Computed values

[r2SCAN-D4//ωB97X-D3(BJ)] gas-phase dissociative electron attachment e⁻ + BH3(NHMe2) → BH2(NHMe2) + H⁻ (remark: not checked against measurements): thermochemical threshold energy at 0 K = 3.42 eV
[HSE06 on r2SCAN geometries] amorphous oxide with a metal composition of In:Ga:Zn = 10:1:1, In atom (neighbours O at 2.08, 2.12, 2.18 and 2.31 Å; H at 1.80 Å; nearest metal In at 3.17 Å; 1.8 Å from the defect) at an O vacancy holding one H (charge -1; as H on metal; the missing O was bonded to 4 In; nearest metals In at 2.2 Å, In at 2.4 Å, In at 2.5 Å, In at 2.6 Å and In at 2.6 Å) (remark: such values missed their lab check, which had only other elements; a learned potential made the glass; it may ionize in a larger cell; metals trap two of the electrons, and in HSE06 such forms are almost never as stable as charge +1): quadrupole coupling C_Q of ¹¹⁵In = -223 MHz, field-gradient asymmetry η = 0.15
[HSE06 (partly with r2SCAN force constants) + T-matrix and Boltzmann transport] germanium-I, substitutional Se (Se_Ge), charge +1, 1 unpaired electron, no free-carrier scattering (remark: the same calculation in r2SCAN missed its lab check on dopants that give free carriers; leaves out scattering by the defect's spin or reorientation; from a small supercell, whose images affect the defect strongly): threshold defect concentration (lowering the lattice thermal conductivity at 300 K by 10%) = 1.1e+19 cm⁻³, threshold defect concentration (lowering the lattice thermal conductivity at 300 K by 50%) = 1.7e+20 cm⁻³
[HSE06 (partly with r2SCAN force constants) + T-matrix and Boltzmann transport] diamond cubic silicon (Fd3̄m), substitutional Hf (Hf_Si), neutral, Hf relaxed off the site (remark: the same calculation in r2SCAN missed its lab check; from a small supercell, whose images affect the defect strongly): lattice thermal conductivity at 300 K (1e17 defects/cm³) = 171 W/(m K), lattice thermal conductivity at 300 K (1e18 defects/cm³) = 156 W/(m K), lattice thermal conductivity at 300 K (1e19 defects/cm³) = 108 W/(m K), lattice thermal conductivity at 300 K (1e20 defects/cm³) = 44.2 W/(m K)
[r2SCAN meta-GGA] TiAlN2 (I41/amd), Si migration by the vacancy mechanism, an ordered alloy, on N's site, paired with a vacancy of N (remark: not checked against measurements; activation energies built on it missed their lab check): migration barrier (in all three dimensions) = 3.63 eV, top of the highest hop in which the guest moves (above the lowest guest-vacancy pair) = 1.29 eV
[PBE0-D3(BJ)//ωB97X-D3(BJ)] gas-phase dissociative ionization e⁻ + MeSH → CH3⁺ + SH + 2 e⁻, parent molecule: methanethiol (remark: not checked against measurements): thermochemical threshold energy at 0 K = 13.10 eV
[GGA-PBEsol] copper (Cu) (Fm3̄m), Al randomly substituted for Cu, 5.8 per 100 lattice sites: root-mean-square displacement of the atoms from their lattice sites = 0.03 Å, largest principal strain against the perfect crystal at equal volume (in any cell, uncertain by up to 2 points) = 0.4 %
[r2SCAN meta-GGA] Al on the Co sublattice at the Σ3 (112)[11̄0] symmetric tilt GB of CaF2-type CoSi₂, one solute atom per 1.04 nm² (remark: not checked against measurements; the fracture surfaces are metastable; the host has moments that may be an artifact): Rice-Wang change in the work of separation per solute atom (negative if embrittling) (solute left where the cleavage finds it) = -2.06 eV, change in the work of separation per area (solute left where the cleavage finds it) = -0.32 J/m², free-surface segregation energy from a substitutional site in bulk CoSi2 (negative if bound) (solute left where the cleavage finds it) = -2.65 eV
[r2SCAN+rVV10] 2×1 dimer-reconstructed (100) face of Si₀.₅Ge₀.₅, with one H bonded to each dimer atom, once it has adsorbed 19.6 × 10¹⁴ O cm⁻², removal of one surface atom as SiO(g), 1.23 nm² cell (remark: not checked against measurements; a rebuilt layer, which a real surface needn't reach; an upper bound; one random arrangement of the alloy): removal energy (at the easiest site found, with any ligands taken from the surface) = 4.80 eV
[r2SCAN meta-GGA] Zn and Hf co-doped wurtzite AlN (16.7% and 16.7% of cation sites, respectively), (0001) film at -3% biaxial strain, one quasi-random Al32Zn8Hf8N48 cell (remark: not checked against measurements): static permittivity perpendicular to c (at fixed strain) = 9.26, static permittivity along c (at fixed strain) = 11.50
[HSE06 hybrid DFT] ZrO2/SiO2 on Si(001), Si atom (bonded to 1 H at 1.48 Å, 1 O at 1.66 Å and 2 Si at 2.31 to 2.33 Å; 0.6 Å into the Si from the Si/SiO2 interface at the channel's upper face) in a stack (remark: one small model of the interface): intrinsic-atomic-orbital (IAO) charge of Si (ground state) = 0.67 e
[optB88-vdW//rev-vdW-DF2] the reaction CH3O* → CH3* + O* on Si-terminated C54-TiSi2(111) (remark: not checked against measurements): reaction energy (each species adsorbed separately) = -0.95 eV
[r2SCAN+rVV10] silanol-terminated SiO₂(101) in the α-cristobalite structure, αOH = 4.9 OH/nm² (single silanols only), reaction O-WCl4* + AlHMe2 → O-WHCl3* + AlMe2Cl (ligand swap with a co-reactant; following O-H* + WCl5 → O-WCl4* + HCl; the grafted W is bonded to one O and one OH of the surface), 1.63 nm² cell: zero-point correction to the activation barrier (from the adsorbed state) = 0.00 eV, zero-point correction to the transition-state energy (relative to the separated reactants) = 0.08 eV, zero-point correction to the adsorption energy before reaction = 0.08 eV, zero-point correction to the reaction energy (from the separated reactants to the separated products) = 0.02 eV
[LAK on r2SCAN geometries] amorphous In-Ga-Zn oxide (In:Ga:Zn = 4:1:1), Ga atom (bonded to 5 O at 1.88 to 2.07 Å), defect-free, quenched sample 1 (remark: such values missed their lab check; a learned potential made the glass; the sign means little, as η is near 1): quadrupole coupling C_Q of ⁷¹Ga = 8.6 MHz
[HSE06 hybrid DFT] C_O in free-standing monolayer BiOCl (remark: such values missed their lab check): transition level above valence band (+2/-2) = 2.17 eV, transition level below conduction band (+2/-2) = 1.60 eV, transition level relative to the vacuum level (+2/-2) = -6.01 eV
[GGA-PBEsol] Ru monomer at an A step (square microfacet) on Ru(0001), with Zn at every third edge site (remark: the adatom is metastable, as it's lower once it enters or rearranges the surface; the added element's arrangement is assumed): energy at the step's foot relative to the terrace = -1.185 eV
[GGA-PBEsol] Mn substituting for Al at the Σ3 (112)[11̄0] symmetric tilt grain boundary in CsCl-type NiAl, 4.98 solute atoms per nm²: magnetic moment of the Mn solute = 3.12 μB
[optB88-vdW//rev-vdW-DF2] surface reaction SiClI₃(a) → SiClI₂(a) + I(a) on the Si termination of TiSi(210) (unit cell axes b < c < a) (remark: the same calculation in rev-vdW-DF2 missed its lab check; it probably has a faster way to split): energy of the transition state relative to the gas-phase reactant = -2.27 eV
[HSE06 on r2SCAN geometries] amorphous InGaZnO₄, O atom (bonded to 2 Ga and 1 Zn; 2.19 Å from the defect) at interstitial H (charge -1; as a hydroxyl; nearest metals Ga at 2.4 Å, Ga at 2.5 Å, Zn at 2.8 Å, Ga at 2.9 Å and Ga at 3.1 Å) (remark: such values missed their lab check; a learned potential made the glass; metals trap two of the electrons, and in HSE06 such forms are almost never as stable as charge +1): quadrupole coupling C_Q of ¹⁷O = 5.65 MHz
[r2SCAN+rVV10] charge-compensated wurtzite Ga₀.₇₅Sc₀.₂₅N with 2.08% of the cation sites and 2.08% of the N sites vacant, stress-free, one quasi-random Ga35Sc12N47 cell, uniform polarization reversal through the layered hexagonal structure: volume per cation site (at the transition state) = 23.14 Å³, c/a ratio (at the transition state) = 1.342, calculated band gap (at the transition state) = 1.06 eV
[ωB97X-D3(BJ)] reactant complex of the gas-phase abstraction Ru(CH2CHCHCH2)(PhEt) + OH → Ru(cyclo[C(CH2CH2)CHCHCHCHCH])(CH2CHCHCH2) + H2O, doublet; PhEt: ethylbenzene: entropy at 298 K and 1 bar relative to the separated reactants = -119.7 J/(mol K), Ru-O distance (additional bond between the two reactants) = 1.94 Å, Ru-O Mayer bond order (additional bond between the two reactants) = 0.81, total Hirshfeld charge on the first reactant's atoms = 0.30 e, net spin population on the first reactant's atoms = 0.97
[ωB97M-V//ωB97X-D3(BJ)] Pb⁺ + F dissociation channel of isolated PbF⁺ (remark: not checked against measurements): dissociation energy at 0 K = 3.53 eV
[r2SCAN+rVV10] hydroxylated m-HfO₂(1̄11) slab with 2.3 singly coordinated and 2.3 bridge-bonded OH groups per nm² of surface, surface Hf atom (bonded to 6 O, and to O of the adsorbate; 1.8 Å below the adsorbate-free surface's top heavy atom) beside the adsorbed product of the step O-H* + O-Hf(OMe)3* → (O)2Hf(OMe)2* + MeOH (earlier: Hf(OMe)4 monomer binds at O-H and loses OMe as MeOH), coverage 0.76 per nm² (remark: the product may have lower forms): shortest bond length Hf-O = 2.07 Å, longest bond length Hf-O = 2.35 Å, bond length Hf-O (to the adsorbate) = 2.17 Å
[RPBE//rev-vdW-DF2] NiSi (Pnma), (102) surface, outer planes as cut: Ni/Si/Ni/Si2 at depths of 0.0/0.5/0.6/0.9 Å, axes: 5.2 × 3.4 × 5.6 Å (remark: not checked against measurements): work function = 4.48 eV [observed: NiSi (Pnma): work function = 4.82 eV]